DFT results

[HSE06 ΔSCF on r2SCAN geometries] non-crystalline InGaZnO4 formed by cooling at 270 kelvin per picosecond, nearest metal to an H on metal at interstitial H (charge -1) (remark: not checked against measurements; a learned potential made the glass; without the cell's charged background, about 0.2 eV higher per unit of positive charge; some sites aren't minima in HSE06; some sites include a lasting rearrangement of the glass; most sites probably have a lower form): mean shift in Zn 2p core-electron binding energy (ΔCEBE) across 14 sites where the atom is zinc, measured from that element's average in the defect-free film = 0.01 eV, Zn 2p CLS (min. of 14 Zn sites, site BE minus average Zn BE in the defect-free film) = -0.75 eV, Zn 2p core-level binding energy shift relative to the Zn average in the defect-free film (maximum over 14 sites where the atom is Zn) = 0.65 eV, relative Zn 2p binding energy (Zn mean in the defect-free film set to zero), mean across the 9 sites with 3 O + 1 H coordination = -0.07 eV, relative Zn 2p binding energy (Zn mean in the defect-free film set to zero), mean across the 4 sites with 4 O + 1 H coordination = 0.10 eV